Computed values

Compound, Case, Method, Remark, Result
H-occupied O vacancy in amorphous Ga-Zn oxide with Ga:Zn = 1:1, averaged over sites, HSE06 + transition-state theory with r2SCAN prefactors, a learned potential made the glass; not checked against measurements, "log10 hopping rate [s⁻¹], easiest (lowest-E_a) H hop among metals, charge +1, 100 °C -11.9; log10 hopping rate [s⁻¹], easiest (lowest-E_a) H hop among metals, charge +1, 250 °C -4.7; log10 hopping rate [s⁻¹], easiest (lowest-E_a) H hop among metals, charge +1, 400 °C -0.7"
"lone nickel (Ni) atom on free-standing pristine monolayer 1H-MoS2, lattice stretched 6% in both in-plane directions", -, HSE06+rVV10 on r2SCAN+rVV10 geometries, not checked against measurements, "E_b for penetration through the sheet, from the landing site 1.24 eV"
"aqueous conversion of [Zr(C3H6NO2)(OH)3(H2O)] (distorted octahedral, singlet, ligand bound by 1 amine N and 1 carboxyl O) to [Zr(C3H6NO2)(OH)3(H2O)2] (pentagonal bipyramidal, singlet, ligand bound by 1 amine N and 1 carboxyl O)", "balanced by liquid water; ligand, in any protonation state: L-alaninate", PBE0-D3(BJ)/SMD//B3LYP-D4 with no outer waters, not checked against measurements, Gibbs energy change under standard-state conditions at 25 °C 28.7 kJ/mol
"Pca2₁ ZrO2 with 12.5% Sm on cation sites, compensated by vacancies on 3.12% of O sites", "fully relaxed, single Zr28Sm4O62 SQS", r2SCAN+rVV10, not checked against measurements; a more distorted form of the stress-free polar phase is lower, VRH bulk modulus 205 GPa; VRH shear modulus 87 GPa
regular Si-O bond near the interface of nitrided SiO2 on 4H-SiC(11-20), "0.7 Å into the amorphous SiO2 from interface 1, total charge 0, reaction: Si-O + H2O → Si-OH + H-O", r2SCAN + transition-state theory with a kT/h prefactor, one path at one site in one model; may include a change elsewhere in the stack; not checked against measurements, "order of magnitude, log10(k/s⁻¹), of the forward rate with zero-point vibrational energy correction at 125 °C -1.1; order of magnitude, log10(k/s⁻¹), of the forward rate with zero-point vibrational energy correction at 400 °C 4.8; log10 k_−1 (k_−1 in s⁻¹, reverse step, ZPE-corrected) at 125 °C 10.8; log10 k_−1 (k_−1 in s⁻¹, reverse step, ZPE-corrected) at 400 °C 11.9"
"stack of α-In2Se3 (fourfold side down), α-In2Se3 (fourfold side up) and α-In2Se3 (fourfold side down) (bottom to top) in AbBcA BcAaB AbBcA stacking", "atomic planes listed from the bottom, A/B/C for anions and a/b/c for cations", rev-vdW-DF2, not checked against measurements, mean electrostatic potential at the atomic positions in layer 2 referenced to that in layer 1 (bottom layer counted first) 4.1 mV; mean electrostatic potential at the atomic positions in layer 3 referenced to that in layer 2 (bottom layer counted first) -22.9 mV
gaseous Hf(CF3)(NMe2)3, -, PBE0-D3(BJ), -, "μ 4.62 D; orbital energy of the HOMO -6.51 eV; calculated HOMO/LUMO gap, ΔE_H-L 6.09 eV; E_ZPE 675.5 kJ/mol; standard absolute molar entropy, 298 K 615 J/(mol K); harmonic frequency of the mode with the highest IR intensity 2982 1/cm"
gaseous P(iPr)Cl2, name: dichloro(isopropyl)phosphine, binary-encounter-Bethe (BEB) theory on Hartree-Fock orbitals with an ωB97M-V threshold, not checked against measurements, total electron ionization cross section at 10 eV 0.113 Å²; total electron ionization cross section at 12 eV 0.492 Å²; total electron ionization cross section at 15 eV 1.97 Å²; total electron ionization cross section at 20 eV 5.89 Å²; total electron ionization cross section at 30 eV 11.5 Å²; total electron ionization cross section at 50 eV 16.2 Å²
α-cristobalite SiO2(101) surface with 2.4 OSi(CH3)3 and 2.4 OH groups per nm², "O atom (in O4Ru; bonded to Ru, and to C of the surface) of reacted RuO4 (turned into CH3O4Ru (with CH3 from the slab, on Si)), at a coverage of 0.61/nm²", PBEsol ΔSCF on r2SCAN+rVV10 geometries, "its lab check passed, but had no case like this; one of several forms of this termination; other products may be lower; less sure, as electrons probably drifted into a level that the hole pulls down", "O 1s binding energy (referenced to the vacuum level of the adsorbate-free surface, calibrated to one measured line) 537.50 eV; O 1s BE shift from the substrate signal 0.28 eV"
gaseous SnH3Et, name: ethyltrihydridotin, binary-encounter-Bethe (BEB) theory on Hartree-Fock orbitals with an ωB97M-V threshold, not checked against measurements, total electron ionization cross section at 10 eV 0.00606 Å²; total electron ionization cross section at 12 eV 0.345 Å²; total electron ionization cross section at 15 eV 1.71 Å²; total electron ionization cross section at 20 eV 4.36 Å²; total electron ionization cross section at 30 eV 7.95 Å²; total electron ionization cross section at 50 eV 10.4 Å²
gaseous AlMe3(NCMe)⁺, "doublet, cation of: (acetonitrile)trimethylaluminium", ωB97X-D3(BJ), -, Hirshfeld atomic charge of Al 0.57 e; least positive q_Hirshfeld on one Me ligand -0.11 e; max. Hirshfeld charge on one Me ligand 0.25 e; Hirshfeld charge on the acetonitrile ligand 0.40 e; Hirshfeld atomic spin population of aluminum 0.12; minimum Hirshfeld spin population of an individual coordinated methyl group 0.05
"one Nb atom on suspended graphene with a H-saturated double vacancy, each of its 4 edge atoms bearing one H", at the relaxed adatom position, r2SCAN+rVV10, -, Bader charge of Nb 1.44 e; Hirshfeld moment on Nb 1.03 μB; net spin magnetization 1 μB; nearest-neighbor Nb–C distance 2.20 angstrom
a single Ru adatom on Ru(0001) with Bi in a quarter of its top layer, -, transition-state theory on r2SCAN+rVV10 with PBEsol's prefactor, not checked against measurements; the program warned about an electronic state; the slab's magnetism may be an artefact; the clean slab's structure differs between functionals; the added element's arrangement is assumed, Γ_hop per path in the easiest direction at 25 °C 0.00043 s⁻¹; Γ_hop per path in the easiest direction at 100 °C 0.68 s⁻¹; Γ_hop per path in the easiest direction at 250 °C 3000 s⁻¹; Γ_hop per path in the easiest direction at 400 °C 310000 s⁻¹
amorphous InGaZnO4, "Ga atom (bonded to 4 O at 1.79 to 1.90 Å), quenched structure 8, no defects", LAK on r2SCAN geometries, such values missed their lab check; a learned potential made the glass, ⁷¹Ga QCC (C_Q) 19.1 MHz
pseudomorphic Al film on Ta(110), -, rev-vdW-DF2, the same calculation in r2SCAN+rVV10 missed its lab check on wetting, "wetting energy per atom for monolayer 1 (relative to unstrained bulk metal, negative if wetting is favorable) -0.76 eV; layer-resolved formation energy per atom, ML 2, relative to unstrained bulk metal -0.11 eV; layer-resolved formation energy per atom, ML 3, relative to unstrained bulk metal 0.04 eV; Δγ for the first monolayer, bulk-metal reference -1.59 J/m²; adsorption energy per atom of the first monolayer, free-atom reference (positive = exothermic) 4.11 eV; energy of the substrate-capped first monolayer relative to the uncapped overlayer, per film atom 0.70 eV"
bare Cu(111) surface, "surface Cu atom (bonded to 9 Cu, and to Al and Cl of the adsorbate; 0.1 Å above the adsorbate-free surface's top heavy atom) beside reacted Al2Cl6 (split into Al2Cl5 (on Cu) and Cl (on Cu)), at a coverage of 1.14/nm²", r2SCAN on r2SCAN+rVV10 geometries, other products may be lower, "ground-state QTAIM charge of Cu 0.01 e; Bader charge on Cu in the core-hole state, including the charge of the hole 0.53 e"